DFT results

formula & space group & system & theory & formation energy [eV per atom] & experiment \\
\hline
TcMnNa$_2$O$_4$ & P2/m & - & r2SCAN+U & -1.9 & - \\
Nb2HgC & P63/mmc & no spin & r²SCAN & -0.4 & - \\
BaFeF4 & Cmc21 & - & r2SCAN+rVV10 & -3.3 & - \\
barium platinate & P6$_3$/mmc & - & r²SCAN & -1.6 & - \\
thallous arsenate & P$\bar{4}$3m & - & r²SCAN & -1.0 & - \\
Ni$_2$Mg$_3$Y$_2$ & Cmmm & - & r²SCAN & -0.2 & - \\
lutetium oxide hydroxide & Pmn2$_1$ & - & r2SCAN+rVV10 & -2.9 & - \\
LiFePt2 & P4/mmm & - & r²SCAN & -0.4 & - \\
RhGe$_3$BP$_4$ & P1 & - & r²SCAN & -0.4 & - \\
Sb4As2Te3 & P-3m1 & - & r2SCAN+rVV10 & 0.0 & - \\
BiPd$_4$Sb$_{12}$ & P2$_1$ & - & r²SCAN & -0.2 & - \\
Rh$_3$Os$_2$Zr$_2$B$_4$ & Fmmm & - & r²SCAN & -0.6 & - \\
RhSn2 & I4/mcm & - & r²SCAN & -0.4 & - \\
copper dinitrate & P2$_1$/c & - & r²SCAN & -0.3 & Cu(NO3)2 (phase not stated): formation enthalpy -303 kJ/mol (298 K) \\
Pb$_2$PdBaLi & P4/nmm & - & r²SCAN & -0.5 & - \\
FeGeO3 & P-1 & - & r²SCAN & -1.6 & - \\
Ti2S3 & R-3 & no spin & r²SCAN & -1.6 & - \\
2H-niobium(IV) sulfide & P6$_3$/mmc & - & r²SCAN & -1.2 & NbS2 (phase not stated): formation enthalpy -356 kJ/mol (298.15 K) \\
rubidium sesquioxide & Fdd2 & - & r²SCAN & -1.0 & Rb2O3 (I-43d): formation enthalpy -508.7 kJ/mol (298 K) \\
half-Heusler IrNbGe & - & - & r²SCAN & -0.7 & - \\
Bi4Ni5S4 & Fmm2 & - & r2SCAN+rVV10 & -0.3 & - \\
SnInGeTe & P$\bar{3}$m1 & - & r²SCAN & -0.2 & - \\
Mn2OF3 & C2/m & - & r2SCAN+rVV10 & -2.7 & - \\
Co$_3$Re$_2$TiP$_3$ & Amm2 & - & r²SCAN & -0.6 & - \\
ErKTe$_2$ & R$\bar{3}$m & - & r²SCAN & -1.6 & - \\
SnGeSi2S8 & P-4 & - & r2SCAN+rVV10 & -0.6 & - \\
ZrPbTl$_2$S$_4$ & C2/c & - & GGA-PBE & -0.9 & - \\
Zn$_4$CsSbO$_7$ & P6$_3$mc & - & r2SCAN+rVV10 & -1.7 & - \\
LiSiON & Iba2 & - & r²SCAN & -2.0 & - \\
Cr$_8$CdCa$_3$O$_{16}$ & Pmm2 & - & r2SCAN+U & -2.5 & - \\
Co$_9$H & C2/m & - & r²SCAN & 0.0 & - \\
MgLu$_2$O$_4$ & Fd$\bar{3}$m & - & r²SCAN & -3.5 & - \\